CuSn2Bi3 [P3]
functional: r²SCAN+rVV10
formation energy: 0.03 eV atom⁻¹

Ni₃ZrO₅ [P4/mmm, #123]
functional: r²SCAN+U
remark: the magnetic order is undecided
magnetic moment: 0.00 μ_B/atom